compound & symmetry & case & method & result \\
\hline
Sn2GeSi5 & P1 & - & DFT (PBEsol) & cell volume per atom 24 Å^3/atom \\
WMoVS6 & Cm & sheet, 1 layer & r²SCAN+rVV10 & DOS near EF (about ±0.2 eV) 0.376 states/eV per atom \\
vanadium disulfide & R-3m, no. 166 & sheet, 1-layer & PBE+D3(BJ) & vacuum work function 5.4 eV \\
Al8C3GeSi2 & Cm, no. 8 & - & DFT-LDA & DOS near EF (about ±0.4 eV) 0.184 states/eV per atom \\